thallium copper sulfide TlCu₆S₄ (space group I4/mmm) by r2SCAN -> E_f -0.26 eV atom⁻¹